Computed values

AlAs, Zn_i diffusion, zinc-blende, doubly positive by RPA+ on r2SCAN's orbitals → activation energy for 3D migration 0.63 eV